Calculated properties

With rev-vdW-DF2//r2SCAN+rVV10, we obtain for the reaction GeCl3* + H* → GeCl2* + HCl(g) (elimination from an adsorbed fragment; the group's Cl leaves with the other site's H) at neighbouring atoms of two dimers in one row (Ge-GeCl3 and Ge-H) on (001)-oriented Si with an otherwise H-saturated 2×1 surface reconstruction (calculated in a cell of 2.36 square nanometers) (remark: not checked against measurements; its electronic state is in doubt) an activation barrier of 1.82 eV.
With r2SCAN+rVV10//rev-vdW-DF2, we obtain for the reaction Ru(CH3)Cp(CO)2* + O* → Ru(cyclo[CCHCHCHCH])(CH3)(CO)2* + OH* on Ru(0001) precovered with 10.1 O per nm² (1.59 nm² of surface per periodic cell) (remark: the same calculation in rev-vdW-DF2 missed its lab check on clean surfaces' barriers) an activation barrier from the separately adsorbed reactants of 1.69 eV.
With HSE06 on r2SCAN geometries, we obtain for AlP (F-43m) with Ge on 3.12% of the Al sites (7.6×10²⁰ cm⁻³) (periodic array of neutral dopants, at the undoped r2SCAN lattice, no spin-orbit coupling) (remark: not checked against measurements; its carriers are neither clearly free nor bound) a magnetic moment per dopant of 0.99 μB, a magnetic moment on Ge of 0.13 μB and a magnetic moment on Ge's neighbors of 0.18 μB.
Calculations on a Hf atom (bonded to 3 N and C, and to 3 N of the surface) of intact adsorbed HfCp(NMe2)3 on bare (0001) face of beta-Si₃N₄ (surface coverage 0.67 nm⁻²) with r2SCAN ΔSCF on r2SCAN+rVV10 geometries (remark: not checked against measurements; the surface is metastable, as it has a lower form; partly dissociated, with a bond stretched by over 18%; at best metastable, as a reacted form is lower; less sure for a transition metal in a compound) yield an initial-state part of the Hf 4f7/2 shift (relative to Hf bonded to 3 N and 5 C in gaseous HfCp(NMe2)3) of 3.00 eV.